intermetallic Ti4WRu3 in P4/mmm, #123, in the Ti4WCo3 lattice by LDA (remark: doubtful) => mean density of states in a window of roughly ±0.2 eV centred on EF 0.573 states/eV per atom
HfTiCN in P4mm, #99 by HSE06 => mean density of states in a window of roughly ±0.2 eV centred on EF 0.180 states/eV per atom
tungsten cobalt germanide (WCoGe) in P6_3mc, #186 by optB86b-vdW => mean density of states in a window of roughly ±0.2 eV centred on EF 0.958 states/eV per atom
intermetallic Sr2ScAg3 in P4/mmm, #123 by r²SCAN+D3(BJ)+SOC => mean density of states in a window of roughly ±0.2 eV centred on EF 0.736 states/eV per atom